First-principles data

r2SCAN meta-GGA predicts that SbTiV (I4/mmm, No. 139) has a calculated band gap including spin-orbit coupling of 0.00 eV.
r2SCAN meta-GGA predicts that Ga4Ta11 (P2/m, No. 10) has a calculated band gap including spin-orbit coupling of 0.00 eV.
HSE06 hybrid DFT gives AgSb2Sr2 (C2/m, No. 12) a calculated band gap including spin-orbit coupling of 0.00 eV.
r²SCAN+rVV10 predicts that Ba6ClGe2I3 (C2/m, No. 12) has a calculated band gap including spin-orbit coupling of 0.00 eV.
r2SCAN meta-GGA gives AgIrLa2Zn4 (Amm2, No. 38) a calculated band gap including spin-orbit coupling of 0.00 eV.
r2SCAN meta-GGA gives AuZnZr (P-62m, No. 189) a calculated band gap including spin-orbit coupling of 0.00 eV.
r2SCAN meta-GGA gives HfLaPd6 (P4/mmm, No. 123) a calculated band gap including spin-orbit coupling of 0.00 eV.
r²SCAN+rVV10 gives Cu2GeTe4Tl2 (Fmm2, No. 42) a calculated band gap including spin-orbit coupling of 0.00 eV.
r2SCAN meta-GGA gives BaGaPt2Sn (P4/nmm, No. 129) a calculated band gap including spin-orbit coupling of 0.00 eV.
r2SCAN meta-GGA gives YTa2Fe9 (R-3m) a calculated band gap including spin-orbit coupling of 0.00 eV.
HSE06 hybrid DFT gives Au2KRbTe2 (P-3m1, No. 164) a calculated band gap including spin-orbit coupling of 0.00 eV.
r2SCAN meta-GGA predicts that FeIr3Zn2 (Cmmm) has a calculated band gap including spin-orbit coupling of 0.00 eV.
r2SCAN meta-GGA gives LaPtAuGa2 (P4/nmm) a calculated band gap including spin-orbit coupling of 0.00 eV.
r²SCAN+rVV10 gives Ba2La4N2Sb3 (I4/mmm, No. 139) a calculated band gap including spin-orbit coupling of 0.00 eV.
r2SCAN meta-GGA gives InO6SnSr2 (P21/c, No. 14) a calculated band gap including spin-orbit coupling of 0.00 eV.
r²SCAN+U+rVV10 predicts that I6MnNaTl (P312, No. 149) has a calculated band gap including spin-orbit coupling of 0.00 eV.